Simulation summary

c-In₂O₃, Tc-for-In substitution (TcIn), charge +2, spin 1, on the In site with 6 O at a mean 2.19 Å, about C2 symmetry, nucleus: In with 6 O at 2.12 to 2.36 Å, 3.87 Å from the atom with the most spin, mean of 2 alike by r2SCAN on HSE06 geometries -> e²Qq/h of ¹¹⁵In 224 MHz, Voronoi spin population of the atom 0.003 electrons
m-HfO₂, H interstitial paired with an In-for-Hf substitution (Hᵢ–In_Hf), charge +1, spin 1/2, about C1 symmetry, nucleus: In with 6 O at 2.07 to 2.33 Å, part of the defect, 2.51 Å from the atom with the most spin by DD-PBE0 on HSE06 geometries -> e²Qq/h of ¹¹⁵In 142 MHz, Voronoi spin population of the atom 0.001 electrons